Calculated properties

Zn3GaAlSe6 (space group R3) by DFT (r2SCAN) → electron effective mass 0.19 m₀
MgZn2Cl6 (space group Ibam) by r2SCAN+rVV10 → electron effective mass 0.47 m₀
Cs2CaCdP2 (space group P-4m2) by r2SCAN+rVV10 → electron effective mass 0.27 m₀
Li2Ni3F8 (space group C2/m) by r2SCAN+U → electron effective mass 9.50 m₀
Cs2MnSiO4 (space group Cmc21) by r2SCAN+U → electron effective mass 0.44 m₀
KAcTeSe (space group R3m) by r2SCAN+rVV10 → electron effective mass 0.53 m₀
MgSb2Se4 (space group Cmc21) by r2SCAN+rVV10 → electron effective mass 0.35 m₀
K2BaNpTe4 (space group P2/m) by r2SCAN+rVV10 → electron effective mass 5.90 m₀
Ca3CuIrO6 (space group C2/c) by DFT (r2SCAN) → electron effective mass 21.00 m₀
Fr2AuBr (space group R-3m) by r2SCAN+rVV10 → electron effective mass 0.38 m₀
KLi6UO6 (space group R-3m) by r2SCAN+U → electron effective mass 4.90 m₀
K3TaSe2S2 (space group Fmm2) by r2SCAN+rVV10 → electron effective mass 1.20 m₀
C14H15NO4 (space group P-1) by r2SCAN+rVV10 → electron effective mass 17.00 m₀
KTl2In3F12 (space group R-3m) by DFT (r2SCAN) → electron effective mass 0.71 m₀
calcium magnesium silicide (space group P4/nmm) by DFT (r2SCAN) → electron effective mass 0.32 m₀
palladium diselenide (space group P21/c) by r2SCAN+rVV10 → electron effective mass 0.44 m₀